tetragonal CsAgCl2 (I-4m2, no. 119)
functional: r2SCAN+rVV10
magnetic moment: 0.00 μB per atom

Be2TiO4 (P21212)
functional: r2SCAN
magnetic moment: 0.00 μB per atom

monoclinic KSbO2 (C2/c, no. 15)
functional: r2SCAN+rVV10
magnetic moment: 0.00 μB per atom

cubic SrPb3Bi4 (Pm-3m, no. 221)
functional: r2SCAN
magnetic moment: 0.00 μB per atom

rhombohedral AgCrS2 (R3m, no. 160)
functional: r2SCAN
magnetic moment: 0.00 μB per atom

NaZrCl4 (P2/m)
functional: HSE06+D3
magnetic moment: 0.00 μB per atom

trigonal TiV4B4P3 (P3m1, no. 156)
functional: r2SCAN+rVV10
magnetic moment: 0.00 μB per atom

ScZrRh5P2 (P4/mmm)
functional: PBEsol
magnetic moment: 0.00 μB per atom

cubic Sc3SnB (Pm-3m, no. 221)
functional: PBEsol
magnetic moment: 0.00 μB per atom

orthorhombic PbBr2O4 (Fddd, no. 70)
functional: r2SCAN
magnetic moment: 0.00 μB per atom

monoclinic Na2Si3O7 (P21/c, no. 14)
functional: r2SCAN+rVV10
magnetic moment: 0.00 μB per atom

tetragonal NaBa2AgO4 (I4/mmm, no. 139)
functional: r2SCAN+rVV10
magnetic moment: 0.00 μB per atom